First-principles data

We ran r2SCAN+SOC on triclinic In2LuAlSe2S4 (space group P1) and found that its calculated band gap is 1.6 eV. When InAlTe3 (space group P21/m) (+3.6% shear strain between [010] and [001]) is calculated with MACE-MPA-0+D3(BJ) (machine-learned potential), the lowest optical phonon at the zone centre (negative if imaginary) is 27.35 cm⁻¹. We ran PET-OMAD-S (machine-learned potential) on In4As3Sb (space group R3m) (-1% biaxial strain in the (0001) plane) and found that its lowest optical phonon at the zone centre (negative if imaginary) is 30.00 cm⁻¹. We ran HSE06 hybrid DFT on rhombohedral TiTaRe2Mo4 (space group R-3m) and found that its calculated band gap is 0.0 eV. When tetragonal HfTiMoZn (space group P4mm) is calculated with DFT (PBEsol), the formation energy is -0.2 eV per atom. When Zr2VB4 (space group Immm) is calculated with DFT (PBEsol), the density of states within about 0.2 eV of the Fermi level is 0.420 states/eV per atom. We ran HSE06 hybrid DFT on tetragonal LiCaSb (space group P4/nmm) and found that its calculated band gap is 1.5 eV. We ran DFT-LDA on tetragonal Ba2GeO4 (space group I4/mmm) (remark: without LO-TO splitting) and found that its highest zone-center phonon is 533 cm⁻¹.